[r2SCAN meta-GGA] a regular Si-Si bond with added 2 F near the interface of SiO2 on Si0.75Ge0.25(001) strained to Si, 1.5 Å into the Si0.75Ge0.25 from interface 1 (remark: one site in one model; includes a wider rearrangement of the stack; its depth differs with its charge; not checked against measurements): passivation reaction energy relative to F2 molecules, with the Fermi level at Si0.75Ge0.25 midgap (negative if exothermic) = -7.68 eV, passivation reaction energy (negative if exothermic) from 2 HF, releasing H2 (Fermi level at mid-gap of Si0.75Ge0.25) = -2.05 eV
[HSE06 hybrid DFT] an O vacancy with added F near the interface of amorphous Al2O3 on β-Ga2O3(-201), 1.4 Å into the amorphous Al2O3 from interface 1 (remark: one site in one model; a lower structure may be missing; not checked against measurements): passivation reaction energy (negative if exothermic) exchanging atoms with F2 molecules (Fermi level at mid-gap of β-Ga2O3) = -4.63 eV, passivation reaction energy (negative if exothermic) from HF, releasing 1/2 H2 (Fermi level at mid-gap of β-Ga2O3) = -1.72 eV
[HISS] an O vacancy with added F near the interface of amorphous HfO2 on amorphous InGaZn4O7, 0.2 Å into the amorphous HfO2 from interface 1 (remark: one site in one model; the defect moves or rebonds away from this site; a lower structure may be missing; its depth differs with its charge; not checked against measurements): ΔE_pass relative to F2 molecules, EF at mid-gap of a-InGaZn4O7 (negative = exothermic) = -2.15 eV, ΔE_pass for HF → passivated defect + 1/2 H2, EF at midgap of a-InGaZn4O7 (negative = exothermic) = 0.89 eV
[HSE06 hybrid DFT] near-interface Si dangling bond (three N neighbours) with an extra F, Si3N4 on polar-face GaN, N-face (000-1) GaN/a-Si3N4 interface 2, 5.1 Å into the Si3N4 (remark: one site in one model; the site was built around H, so may be tight; a lower structure may be missing; not checked against measurements): passivation reaction energy relative to F2 molecules, with the Fermi level at GaN midgap (negative if exothermic) = -5.71 eV, passivation energy E_pass (HF in, 1/2 H2 out, negative = exothermic) at midgap Fermi level of GaN = -2.80 eV
[HSE06 hybrid DFT] V_O–F complex near the m-HfO2(001)/a-SiO2 interface, z = 2.0 Å into amorphous SiO2, with z = 0 at interface 1 (remark: one site in one model; not checked against measurements): passivation reaction energy (negative if exothermic) exchanging atoms with F2 molecules (Fermi level at mid-gap of monoclinic HfO2) = -4.71 eV, passivation reaction energy (negative if exothermic) from HF, releasing 1/2 H2 (Fermi level at mid-gap of monoclinic HfO2) = -1.81 eV